Computed values

## CrClBr$_2$ (space group C2/m), sheet, 2 layers
HSE results
electron affinity χ: 4.5 eV

## cesium palladium bromide CsPdBr$_3$ (space group C2/m), (0 1 0) surface plane, 5.4 Å film
GGA-PBEsol results
electron affinity χ: 4.5 eV

## calcium hafnium oxide Ca$_2$HfO$_4$ (space group Pbam), (1 0 0) surface plane, 5.7 Å film
HISS results
electron affinity χ: 2.9 eV

## InSbSSe$_2$ (space group P3m1), sheet, 1 layer
LDA results
remark: doubtful
electron affinity χ: 4.5 eV

## KAsSeO$_6$ (space group P312), (11-20) surface plane, 7.3 Å film
GGA-PBEsol results
electron affinity χ: 5.2 eV

## LiSb$_3$O$_4$Cl$_2$ (space group Amm2), (1 1 0) surface plane, 7.5 Å film
HSE results
electron affinity χ: 3.0 eV

## Na$_3$Ba$_3$PBi$_2$ (space group P-62m), (10-10) surface plane, 14.5 Å film
HSE results
electron affinity χ: 2.4 eV

## AgIBr$_2$ (space group C2/m), (1 0 0) surface plane, 11.0 Å film
r2SCAN+D4 results
electron affinity χ: 5.0 eV

## LaOAt, S substituting for O in a sheet, 1 in 8
HSE12 results
electron affinity χ: 2.2 eV

## potassium thallium chloride KTlCl$_4$ (space group I4$_1$/a), (0 0 1) surface plane, 3.8 Å film
HSE12s results
electron affinity χ: 4.2 eV

## BaI2O6 (space group C2/c), (010) surface, 7.9 Å film
r2SCAN+D3(BJ)-ATM results
electron affinity χ: 3.0 eV

## manganese tin sulfide MnSnS$_4$, sheet
HSE results
electron affinity χ: 5.8 eV